Computed values

Task: estimate the r²SCAN+rVV10 result for NaBaSb in Pnma.
Answer: magnetic moment per atom 0.00 μB per atom

Q: What does PBE+U give for MnF3 in No. 148?
A: The largest site-resolved magnetic moment is 4.07 Bohr magnetons, the μ_0M is 0.81 T and the E(lowest non-FM order) − E(FM) is 52 meV per magnetic atom.
Experiment gives MnF3 (monoclinic, C2/c) an ordered moment of 4 μB (for Mn, neutron diffraction).

Task: estimate the GGA-PBEsol result for Eu2Ni3Ir in No. 194.
Answer: PBEsol energy gap between non-f states at the valency found in the Hubbard-I limit 0.0 eV

Task: estimate the r2SCAN meta-GGA result for Cs8Te3 in No. 221.
Answer: heat of formation -0.98 eV/atom